Calculated properties

Crystal	Space group	System	experimental value	Functional	Remark	Enthalpy of formation [eV per atom]
orthorhombic HfZr2CN2	Immm	-	-	PBE	-	-1.54
VPtNi	Imm2	-	-	LDA	doubtful: it includes the strain energy of another functional's geometry	-0.42
beta-GaAlO3	-	-	-	PBE	-	-2.43
monoclinic Fe3CoPt5Ni3	P2/m	-	-	MACE-MPA-0 (machine-learned potential)	-	-0.19
monoclinic Be2CdZnTe2Se2	Cm	-	-	PBE+D3(BJ)	-	-0.44
orthorhombic HfZrGa	Ima2	-	-	TPSS	doubtful: it includes the strain energy of another functional's geometry	-0.48
orthorhombic Cu2WS2Se2	Fmm2	-	-	LDA	doubtful: it includes the strain energy of another functional's geometry	-0.39
monoclinic LaY5Ta2O14	C2/m	-	-	WC	doubtful: it includes the strain energy of another functional's geometry	-3.49
TiAg3	Pm-3m	-	-	PET-OMat-S (machine-learned potential)	-	0.21
monoclinic YSc3AlGaN6	C2	-	-	PBE	-	-1.30
tetragonal ordered Si2.5Ge0.5N4	I-4	-	-	LDA	-	-1.25
monoclinic ordered Ge0.5Si0.5O2	P21/c	-	-	LDA	-	-2.51
monoclinic MoSeTe	Pm	-	-	PBE+D3(BJ)	-	-0.42
Hf2Sn2S3Se5	Cm	-	-	PBE+D3(BJ)	-	-0.94
rhombohedral Sc2SeTe2	R-3m	-	-	LDA	doubtful: it includes the strain energy of another functional's geometry	-1.36
monoclinic Sr2HfZrO6	P21/c	-	-	PBEsol	doubtful: it includes the strain energy of another functional's geometry	-3.44
monoclinic CaY2Te4	P2/m	-	-	PBEsol	-	-1.47
Zr3CN2	Immm	-	-	LAK	doubtful: it includes the strain energy of another functional's geometry	-1.60
monoclinic Hf2TiGeO8	P2	-	-	MACE-MPA-0 (machine-learned potential)	-	-3.07
hexagonal yttrium monotelluride (YTe)	P63/mmc	-	-	MACE-MPA-0 (machine-learned potential)	-	-1.37
monoclinic In4Te2SeS	Cm	2D form, 1 ML	-	r2SCAN+D3(BJ)	-	-0.49
FeS	P4/nmm	-	FeS (pyrrhotite-α): formation enthalpy -100 kJ/mol, or -0.5182 eV/atom (298 K)	PBE	doubtful: it includes the strain energy of another functional's geometry	-0.47
Y2TaSbO8	P2	-	-	LDA	doubtful: it includes the strain energy of another functional's geometry	-3.17
NbWTeS3	-	2D form	-	PBE	doubtful: it includes the strain energy of another functional's geometry	-0.74